Calculated properties

crystal, space group, system, functional, remark, result
InAl3As4, P-43m, "Ca on In's site, an ordered alloy, with the pure elements as reservoirs", HSE, not converged with the cell's size; not checked against measurements, formation energy with Fermi level at valence band top (charge 0) 0.73 eV
Dy2O3, #206, "Er at the Dy position (ErDy), at the 8a site, 6-fold coordinated by oxygen (mean distance 2.28 Å), erbium and dysprosium chemical potentials of 0 and 0 eV with respect to their elemental values", r2SCAN with HSE06 band edges, the guest's 4f shell is frozen; not checked against measurements, formation energy with Fermi level at valence band top (charge 0) -0.11 eV; formation energy with Fermi level at valence band top (charge -2) 11.24 eV; formation energy with Fermi level in mid gap -0.11 eV
rhombohedral Bi2Se3, -, "interstitial Au atom (Au_i), at the chemical-potential limit giving the lowest formation energy, Δμ(Au) = 0 eV (elemental reference)", r2SCAN+rVV10 with HSE06 band edges + a hydrogenic model with r2SCAN's band mass, a lower state may be missing; not checked against measurements, formation energy with Fermi level at valence band top (charge 0) 1.25 eV
2H-MoSe2, -, "Gd at the Mo position (GdMo), Δμ_Gd = 0 eV, Δμ_Mo = 0 eV, relative to the elemental phases", r2SCAN+rVV10 with HSE06 band edges, the guest's 4f shell is frozen; not checked against measurements, formation energy with Fermi level at valence band top (charge +1) 0.45 eV; formation energy with Fermi level at valence band top (charge 0) 0.33 eV; formation energy with Fermi level at valence band top (charge -1) 0.67 eV; formation energy with Fermi level at valence band top (charge -2) 1.42 eV; formation energy with Fermi level at valence band top (charge -3) 2.67 eV; formation energy with Fermi level in mid gap -0.03 eV
Al8SbAs7, #216, "Si at the As position (SiAs), at the 4b lattice site of an ordered alloy, with 4 aluminum neighbours averaging 2.48 Å from the site, grown to favour this defect most, with silicon at a chemical potential of 0 eV and arsenic at -1.25 eV, taking the pure elements as zero", r2SCAN with HSE06 band edges, not checked against measurements, formation energy with Fermi level at valence band top (charge -1) 1.52 eV; formation energy with Fermi level in mid gap 0.69 eV
tetragonal perovskite BaTiO3, -, "La at the Ti position (LaTi), chemical potentials referenced to the elemental phases", HSE, the perfect host is probably unstable at 0 K; a hybrid suits this metal reservoir poorly; not checked against measurements, formation energy with Fermi level at valence band top (charge +1) 2.96 eV
In3AlAs4, #215, "Sc at the Al position (ScAl), ordered alloy, under the most favorable growth conditions for the defect, Δμ_Sc = -2.51 eV and Δμ_Al = -0.49 eV relative to the elemental phases", r2SCAN+rVV10 with HSE06 band edges, not checked against measurements, formation energy with Fermi level at valence band top (charge 0) 1.23 eV; formation energy with Fermi level in mid gap 1.23 eV
orthorhombic perovskite PbZrO3, #55, "N at the O position (NO), 4f site with 2 Zr neighbours at an average 2.05 Å, optimal growth limit for this defect, μ_N = -1.03 eV and μ_O = -2.49 eV relative to the elemental phases", r2SCAN with HSE06 band edges, an unsure finite-size correction; not checked against measurements, formation energy with Fermi level at valence band top (charge +5) -1.80 eV
B-Nb2O5, #15, "interstitial K atom (K_i), at the chemical-potential limit giving the lowest formation energy, Δμ(K) = -2.51 eV (elemental reference)", r2SCAN with HSE06 band edges, a lower state may be missing; not checked against measurements, formation energy with Fermi level at valence band top (charge +1) 0.13 eV; formation energy with Fermi level in mid gap 2.16 eV
rhombohedral LaAlO3, #167, "Rh at the La position (RhLa), at the chemical-potential limit giving the lowest formation energy, Δμ(Rh) = -0.69 eV, Δμ(La) = -8.14 eV (elemental references)", r2SCAN with HSE06 band edges, an unsure finite-size correction; not checked against measurements, formation energy with Fermi level at valence band top (charge -4) 19.35 eV
zinc-blende CdTe, F-43m, "As on Te's site, in the growth that favours it most, with chemical potentials relative to the elements of -0.1 eV for As and -0.84 eV for Te", r2SCAN+rVV10 with HSE06 band edges, not checked against measurements, formation energy with Fermi level at valence band top (charge +1) 1.27 eV; formation energy with Fermi level at valence band top (charge -1) 1.30 eV; formation energy with Fermi level in mid gap 0.52 eV
Ga3AlP4, P-43m, "Ca on Al's site, an ordered alloy, in the growth that favours it most, with chemical potentials relative to the elements of -2.4 eV for Ca and -1.25 eV for Al", r2SCAN with HSE06 band edges, not converged with the cell's size; not checked against measurements, formation energy with Fermi level at valence band top (charge -1) 3.50 eV; formation energy with Fermi level in mid gap 2.35 eV
ZnSe, -, "Er at the Zn position (ErZn), Δμ_Er = 0 eV, Δμ_Zn = 0 eV, relative to the elemental phases", r2SCAN with HSE06 band edges + a hydrogenic model with r2SCAN's band mass, the guest's 4f shell is frozen; not checked against measurements, formation energy with Fermi level at valence band top (charge 0) -0.63 eV
BiSbTe3, #10, "Zr at the Sb position (ZrSb), ordered alloy, under the most favorable growth conditions for the defect, Δμ_Zr = -2.74 eV and Δμ_Sb = 0 eV relative to the elemental phases", r2SCAN+rVV10 with HSE06 band edges + a hydrogenic model with r2SCAN's band mass, an unsure finite-size correction; not checked against measurements, formation energy with Fermi level at valence band top (charge 0) 0.79 eV
4H-SiC, -, "vanadium at the C position, substitutional 2a site bonded to 4 Si, mean bond length at the site 1.89 Å, atoms exchanged with the pure elemental phases", HSE, a hybrid suits this metal reservoir poorly; not checked against measurements, formation energy with Fermi level at valence band top (charge +3) 2.87 eV; formation energy with Fermi level at valence band top (charge +2) 3.49 eV; formation energy with Fermi level at valence band top (charge +1) 4.72 eV; formation energy with Fermi level at valence band top (charge 0) 6.54 eV
MgZnO2, #26, "interstitial Mo atom (Mo_i), atomically ordered alloy, growth limit most favourable to defect formation, molybdenum chemical potential of -0.15 eV measured from the element", r2SCAN with HSE06 band edges, a lower state may be missing; the host itself is unstable; the chemical potentials are unsure; the defect may not keep this charge in a larger cell; an unsure finite-size correction; not checked against measurements, formation energy with Fermi level at valence band top (charge +6) -3.76 eV
Ge4SeS3, #2, "Zr at the Ge position (ZrGe), ordered alloy, 2i site, 2 S + 1 Se nearest neighbours at a mean 2.48 Å, under the growth conditions most favourable to the defect, Δμ_Zr = -4.2 eV, Δμ_Ge = 0 eV", r2SCAN+rVV10 with HSE06 band edges, not checked against measurements, formation energy with Fermi level at valence band top (charge +2) 0.91 eV; formation energy with Fermi level at valence band top (charge +1) 1.54 eV; formation energy with Fermi level at valence band top (charge 0) 2.79 eV; formation energy with Fermi level in mid gap 2.35 eV
zincblende ZnS, -, "Br at the S position (BrS), at the chemical-potential limit giving the lowest formation energy, Δμ(Br) = -1.57 eV, Δμ(S) = -1.97 eV (elemental references)", r2SCAN with HSE06 band edges + a hydrogenic model with r2SCAN's band mass, not checked against measurements, formation energy with Fermi level at valence band top (charge 0) 1.90 eV
Mg3CdTe4, P-43m, "P on Cd's site, an ordered alloy, with the pure elements as reservoirs", HSE, not checked against measurements, formation energy with Fermi level at valence band top (charge -2) 7.12 eV; formation energy with Fermi level at valence band top (charge -3) 9.67 eV
MgZn3Se4, #215, "Na at the Mg position (NaMg), ordered alloy, under the most favorable growth conditions for the defect, Δμ_Na = -1.96 eV and Δμ_Mg = -2.9 eV relative to the elemental phases", r2SCAN with HSE06 band edges, not checked against measurements, formation energy with Fermi level at valence band top (charge -1) 1.93 eV; formation energy with Fermi level in mid gap 0.61 eV
Zn4SeS3, #215, "Sc at the Zn position (ScZn), ordered alloy, under the most favorable growth conditions for the defect, Δμ_Sc = -2.56 eV and Δμ_Zn = 0 eV relative to the elemental phases", r2SCAN with HSE06 band edges + a polaron self-interaction correction, not checked against measurements, formation energy with Fermi level at valence band top (charge 0) 1.74 eV
rhombohedral AlF3, -, "C at the F position (CF), chemical potentials referenced to the elemental phases", HSE, an unsure finite-size correction; not checked against measurements, formation energy with Fermi level at valence band top (charge +5) -6.62 eV
zircon (ZrSiO4), -, "Bi at the Si position (BiSi), at the chemical-potential limit giving the lowest formation energy, Δμ(Bi) = -1.72 eV, Δμ(Si) = -7.11 eV (elemental references)", r2SCAN with HSE06 band edges, not converged with the cell's size; not checked against measurements, formation energy with Fermi level at valence band top (charge +1) 2.27 eV; formation energy with Fermi level at valence band top (charge 0) 4.55 eV; formation energy with Fermi level at valence band top (charge -1) 7.37 eV; formation energy with Fermi level in mid gap 4.14 eV
cubic BAs, -, "interstitial Ar atom (Ar_i), at the chemical-potential limit giving the lowest formation energy, Δμ(Ar) = 0 eV (elemental reference)", r2SCAN with HSE06 band edges, a lower state may be missing; not checked against measurements, formation energy with Fermi level at valence band top (charge +2) 10.72 eV; formation energy with Fermi level at valence band top (charge +1) 10.58 eV